Crystal; Method; Result
cubic CaTe (100) on half-Heusler YPtSb (100), coincidence cell 2; r²SCAN+rVV10 with HSE06 band edges; "hole barrier from the film into the substrate -1.79 eV; electron barrier from the substrate into the film -0.408 eV"
post-perovskite CaPtO3 (010) on orthorhombic GeSe (100); r²SCAN+rVV10 with HSE06 band edges; "hole barrier from the film into the substrate -1.31 eV; electron barrier from the substrate into the film 0.463 eV"
β-Ag2MoO4 (111) on hexagonal WSe2 (0001); r²SCAN+rVV10 with HSE06 band edges; "hole barrier from the film into the substrate -0.111 eV; electron barrier from the substrate into the film 1.97 eV"
orthorhombic CaTiO3 (001) on cubic ScPdSb (110); r²SCAN+rVV10 with HSE06 band edges; "hole barrier from the film into the substrate -3.99 eV; electron barrier from the substrate into the film -0.465 eV"
monoclinic SrBi2O4 (100) on orthorhombic PdSe2 (001); r²SCAN+rVV10 with HSE06 band edges; hole barrier from the film into the substrate -0.641 eV
layered antiperovskite Na4OI2 (001) on monoclinic Ba3P14 (010); r²SCAN+rVV10 with HSE06 band edges; "hole barrier from the film into the substrate -0.0808 eV; electron barrier from the substrate into the film 1.21 eV"
monoclinic HfO2 (11-1) on cubic SrTe (100); r²SCAN+rVV10 with HSE06 band edges; "hole barrier from the film into the substrate -2.98 eV; electron barrier from the substrate into the film 0.489 eV"
tetragonal InGaAs2 (100) [zincblende (110)] on monoclinic Ga4GeO8 (001); r²SCAN+rVV10 with HSE06 band edges; "hole barrier from the film into the substrate 3.39 eV; electron barrier from the substrate into the film -0.295 eV"